Calculated properties

monoclinic HfO2 (P21/c), interstitial nitrogen (N_i), overall spin moment 0 μB when the defect charge is +3, 1 μB when it is +2 by HSE (remark: from an extrapolated curve; such barriers missed their lab check, and real ones can be far lower) → classical capture barrier from the configuration-coordinate curves (electron capture at charge +3) 2.23 eV